Computed values

tetragonal AgZnVO$_{4}$ (100) surface (space group I$\bar{4}$, tetragonal), 10.1 Å film | HSE06 | nearest-neighbor distance averaged over all atoms 1.806 Å | film thickness measured between the outermost atomic centers 9.973 Å | shortest interatomic distance d$_{min}$ 1.630 Å
hexagonal Zr$_{4}$GeC$_{2}$S (11$\bar{2}$0) surface (space group P$\bar{6}$m2, hexagonal), 8.4 Å film | r2SCAN | nearest-neighbor distance averaged over all atoms 2.335 Å | film thickness measured between the outermost atomic centers 7.210 Å | shortest interatomic distance d$_{min}$ 2.183 Å
rhombohedral UO$_{2}$F$_{2}$ (space group R$\bar{3}$m, rhombohedral), two-dimensional structure, 1 layer | r²SCAN+D3(BJ) | nearest-neighbor distance averaged over all atoms 2.021 Å | z$_{max}$ − z$_{min}$ of the atomic positions 3.495 Å | a-axis lattice constant 4.211 Å
tetragonal CuAl$_{2}$Se$_{4}$ (101) surface (space group I$\bar{4}$2m, tetragonal), 9.5 Å film | r2SCAN | nearest-neighbor distance averaged over all atoms 2.337 Å | film thickness measured between the outermost atomic centers 8.917 Å | shortest interatomic distance d$_{min}$ 2.281 Å
Sc3AgIn2 (space group P-3m1), (10-10) surface, 12.8 Å film | r2SCAN | nearest-neighbor distance averaged over all atoms 2.932 Å | film thickness measured between the outermost atomic centers 11.52 Å | shortest interatomic distance d$_{min}$ 2.724 Å
WAgCu, film, in (100) orientation,, about 11 Å thick, with Au for the outermost Ag | PBEsol | nearest-neighbor distance averaged over all atoms 2.572 Å | z$_{max}$ − z$_{min}$ of the atomic positions 9.532 Å | distance from a substituent to the closest unsubstituted atom of the slab 2.645 Å
cubic NaReF$_{6}$ (001) surface (space group Fm$\bar{3}$m, cubic), 8.4 Å film | r2SCAN | nearest-neighbor distance averaged over all atoms 1.931 Å | film thickness measured between the outermost atomic centers 8.073 Å | shortest interatomic distance d$_{min}$ 1.844 Å
monoclinic Sc$_{5}$Co$_{2}$ (001) surface (space group C2/c, monoclinic), 12.6 Å film | r2SCAN | nearest-neighbor distance averaged over all atoms 2.445 Å | film thickness measured between the outermost atomic centers 11.39 Å | shortest interatomic distance d$_{min}$ 2.290 Å
Cd5SSe4 (space group I-4), (100) surface, 14.3 Å film | HSE06 | nearest-neighbor distance averaged over all atoms 2.545 Å | film thickness measured between the outermost atomic centers 14.23 Å | shortest interatomic distance d$_{min}$ 2.369 Å
tetragonal MgPt$_{8}$ (110) surface (space group I4/mmm, tetragonal), 5.9 Å film | r2SCAN | nearest-neighbor distance averaged over all atoms 2.707 Å | film thickness measured between the outermost atomic centers 3.796 Å | shortest interatomic distance d$_{min}$ 2.702 Å
orthorhombic TiNi$_{5}$ (010) surface (space group Cmmm, orthorhombic), 5.3 Å film | r2SCAN | nearest-neighbor distance averaged over all atoms 2.473 Å | film thickness measured between the outermost atomic centers 3.460 Å | shortest interatomic distance d$_{min}$ 2.473 Å
tetragonal Ag$_{4}$Zn$_{3}$ (100) surface (space group I4/mmm, tetragonal), 6.1 Å film | PBEsol | nearest-neighbor distance averaged over all atoms 2.649 Å | film thickness measured between the outermost atomic centers 6.335 Å | shortest interatomic distance d$_{min}$ 2.605 Å
tetragonal MgNi$_{2}$Al (110) surface (space group P4/mmm, tetragonal), 8.1 Å film | r2SCAN | nearest-neighbor distance averaged over all atoms 2.453 Å | film thickness measured between the outermost atomic centers 6.569 Å | shortest interatomic distance d$_{min}$ 2.343 Å
RbMo3Se3 (space group P63/m), (0001) surface, 4.5 Å film | r2SCAN | nearest-neighbor distance averaged over all atoms 2.675 Å | film thickness measured between the outermost atomic centers 2.305 Å | shortest interatomic distance d$_{min}$ 2.546 Å
orthorhombic Ni$_{3}$Cu$_{2}$Ga (100) surface (space group Cmmm, orthorhombic), 3.7 Å film | r2SCAN | nearest-neighbor distance averaged over all atoms 2.405 Å | film thickness measured between the outermost atomic centers 1.982 Å | shortest interatomic distance d$_{min}$ 2.398 Å
TaV5W6, (001) film, about 13 Å thick ({110} on the underlying cubic axes), with Hf for the outermost V | PBEsol | nearest-neighbor distance averaged over all atoms 2.644 Å | z$_{max}$ − z$_{min}$ of the atomic positions 11.35 Å | distance from a substituent to the closest unsubstituted atom of the slab 2.656 Å
monoclinic V$_{3}$Se$_{4}$ (010) surface (space group C2/m, monoclinic), 5.0 Å film | PBEsol (remark: not the ground state) | nearest-neighbor distance averaged over all atoms 2.329 Å | film thickness measured between the outermost atomic centers 3.959 Å | shortest interatomic distance d$_{min}$ 2.109 Å
monoclinic IrSbAs (001) surface (space group P2$_{1}$/c, monoclinic), 8.8 Å film | r2SCAN | nearest-neighbor distance averaged over all atoms 2.458 Å | film thickness measured between the outermost atomic centers 7.060 Å | shortest interatomic distance d$_{min}$ 2.361 Å
tetragonal Pu$_{2}$Ni$_{2}$In (100) surface (space group P4/mbm, tetragonal), 14.2 Å film | PBEsol (remark: not the ground state) | nearest-neighbor distance averaged over all atoms 2.617 Å | film thickness measured between the outermost atomic centers 12.90 Å | shortest interatomic distance d$_{min}$ 2.422 Å
orthorhombic ordered Cd$_{0.25}$Zn$_{0.75}$S (010) surface (space group Pmn2$_{1}$, orthorhombic), 13.4 Å film | r2SCAN | nearest-neighbor distance averaged over all atoms 2.314 Å | film thickness measured between the outermost atomic centers 12.83 Å | shortest interatomic distance d$_{min}$ 2.173 Å
tetragonal Mg$_{5}$Rh$_{4}$Pd (110) surface (space group P4/mmm, tetragonal), 6.6 Å film | r2SCAN | nearest-neighbor distance averaged over all atoms 2.636 Å | film thickness measured between the outermost atomic centers 4.513 Å | shortest interatomic distance d$_{min}$ 2.586 Å
orthorhombic MoSSe (space group Pmmn, orthorhombic), two-dimensional structure, 4 layers | HSE06+D3 | nearest-neighbor distance averaged over all atoms 2.421 Å | z$_{max}$ − z$_{min}$ of the atomic positions 22.63 Å | mean layer spacing 6.428 Å
orthorhombic SrPdIn (001) surface (space group Pnma, orthorhombic), 4.2 Å film | r2SCAN | nearest-neighbor distance averaged over all atoms 2.805 Å | film thickness measured between the outermost atomic centers 3.206 Å | shortest interatomic distance d$_{min}$ 2.695 Å
Cs2CuAuCl2Br4 (space group I4/mmm), (100) surface, 3.7 Å film | HSE06 | nearest-neighbor distance averaged over all atoms 2.598 Å | film thickness measured between the outermost atomic centers 3.460 Å | shortest interatomic distance d$_{min}$ 2.101 Å
tetragonal HfZrTi$_{2}$As$_{2}$ (100) surface (space group I4mm, tetragonal), 5.6 Å film | r2SCAN | nearest-neighbor distance averaged over all atoms 2.698 Å | film thickness measured between the outermost atomic centers 4.123 Å | shortest interatomic distance d$_{min}$ 2.629 Å
Co2Fe (space group I4/mcm), (101) surface, 3.4 Å film | PBEsol | nearest-neighbor distance averaged over all atoms 2.252 Å | film thickness measured between the outermost atomic centers 2.407 Å | shortest interatomic distance d$_{min}$ 2.247 Å
MnCuGa, film, in (11$\bar{2}$0) orientation,, about 8 Å thick, with Li for the outermost Cu | PBEsol | nearest-neighbor distance averaged over all atoms 2.480 Å | z$_{max}$ − z$_{min}$ of the atomic positions 7.122 Å | distance from a substituent to the closest unsubstituted atom of the slab 2.541 Å
YbPd2Si, (010) film, about 10 Å thick, with Pt for the outermost Pd | PBEsol | nearest-neighbor distance averaged over all atoms 2.490 Å | z$_{max}$ − z$_{min}$ of the atomic positions 9.300 Å | distance from a substituent to the closest unsubstituted atom of the slab 2.332 Å
tetragonal CaAl$_{2}$Te$_{4}$ (100) surface (space group I422, tetragonal), 8.0 Å film | HSE06 | nearest-neighbor distance averaged over all atoms 2.715 Å | film thickness measured between the outermost atomic centers 7.102 Å | shortest interatomic distance d$_{min}$ 2.607 Å
Al (001) surface, 12.0 Å film | r2SCAN | nearest-neighbor distance averaged over all atoms 2.811 Å | film thickness measured between the outermost atomic centers 9.930 Å | shortest interatomic distance d$_{min}$ 2.810 Å
tetragonal VMn$_{5}$Ga$_{4}$ (110) surface (space group P4/mmm, tetragonal), 6.0 Å film | PBEsol (remark: doubtful) | nearest-neighbor distance averaged over all atoms 2.500 Å | film thickness measured between the outermost atomic centers 4.701 Å | shortest interatomic distance d$_{min}$ 2.402 Å
monoclinic MgVI$_{4}$ (space group P2/m, monoclinic), two-dimensional structure, 2 layers | HSE06+D3 | nearest-neighbor distance averaged over all atoms 2.868 Å | z$_{max}$ − z$_{min}$ of the atomic positions 10.30 Å | mean layer spacing 7.009 Å